Calculated properties

Formula	Symmetry	Theory	ρ [g/cm3]	ΔE vs. competing phases [meV per atom]	Cohesive energy [eV per atom]	Total density of states (TDOS) at EF [per eV per atom]
Bi2Se	No. 164	r2SCAN+rVV10	8.85	58	2.76	0.47